Calculated properties

Formula, Space group, Case, lab value, Method, Remark, Result
melilite-type Be2Y2SiO7, -, "(100) facet, 7.3 Å thick", -, DFT-HSE06, -, calculated smallest direct gap 5.486 eV
K2PdF3Br, Amm2, "(010) facet, 9.9 Å thick", -, HISS+SOC, -, calculated smallest direct gap 3.612 eV
TiP2S6, R3, "isolated sheet, number of layers: 1", -, HSE06+D3, -, calculated smallest direct gap 2.421 eV; hole mass (harmonic mean over directions) 1.010 m_e
RuNbO4, P-42_1m, "(100) facet, 9.6 Å thick", -, HISS, doubtful, calculated smallest direct gap 0.834 eV
silver aluminate, -, "(100)-oriented film, t ≈ 11 Å, outermost Ag atoms replaced with Au", -, HSE12+SOC, -, calculated smallest direct gap 3.507 eV
Be2SnSiP4, I-4, "(100) facet, 10.5 Å thick", -, HISS, -, calculated smallest direct gap 0.654 eV
strontium metatantalate, P-31m, "(11-20) facet, 7.9 Å thick", "bulk SrTa2O6 (orthorhombic, Pnma): band gap 4.4 eV", HISS, -, calculated smallest direct gap 6.664 eV
sodium carbide, Immm, "(010) facet, 10.8 Å thick", -, DFT-HSE06, -, calculated smallest direct gap 4.557 eV
ordered GaTe0.5S0.5, P6_3mc, "isolated sheet, number of layers: 1", -, DFT (LDA), -, calculated smallest direct gap 0.887 eV
zirconium germanate, P2_1/c, "(010) facet, 9.3 Å thick", -, r²SCAN+rVV10, -, calculated smallest direct gap 3.481 eV
scandium(III) telluride, R-3, -, -, DFT-HSE06, -, calculated smallest direct gap 1.119 eV
Ga2S2Te, Cc, -, -, HSEsol, -, calculated smallest direct gap 2.585 eV; hole mass (harmonic mean over directions) 0.639 m_e